Computed values

According to r2SCAN on r2SCAN+rVV10 geometries, a C atom (bonded to 3 H and Si; one of 2 alike) of intact adsorbed SiMe2(NMe2)2 on clean TiN(100) surface (coverage = 0.86/nm2) (remark: the hole is probably overscreened in this small cell) has a Bader charge of C (with the core hole, counting its charge) of -1.52 e and an adsorbate's gain of Bader electrons with the core hole (which overstates the charge transfer) of 0.68.
At the HSE06 + Boltzmann transport with a constant mean free path level, Cu₂HfP₂ (#164) (structure optimized with r2SCAN) (remark: not checked against measurements) shows a transverse orbital magnetoresistance Δρ/ρ (averaged over three axes, with field times mean free path at 100 T nm) of 2.9 %, a transverse orbital magnetoresistance Δρ/ρ (averaged over three axes, with field times mean free path at 1000 T nm) of 110 %, a longitudinal orbital magnetoresistance Δρ/ρ (averaged over three axes, with field times mean free path at 100 T nm) of 1.1 % and a longitudinal orbital magnetoresistance Δρ/ρ (averaged over three axes, with field times mean free path at 1000 T nm) of 29 %.
At the r2SCAN+rVV10 level, a Cl atom (bonded to B, and to Ir of the surface; one of 2 alike) of intact adsorbed BCl3 on Ir(111) with a quarter monolayer of O adsorbed at fcc hollows in a (2×2) pattern (coverage = 0.98/nm2) (remark: partly dissociated, with a bond stretched by over 18%; a bond of the surface opens) shows a bond length Cl-B of 2.11 Å, a bond length Cl-Ir (to the surface) of 2.38 Å and a height above the adsorbate-free surface's top heavy atom of 1.1 Å.
According to ωB97M-V//r2SCAN+rVV10, Si(OEt)4 adsorbed on α-quartz SiO2(0001) with 9.7 geminal silanols per nm² (coverage 0.70 per nm², intact) (remark: the same calculation in r2SCAN+rVV10 missed its lab check) has an adsorption energy (negative if bound) of -0.88 eV.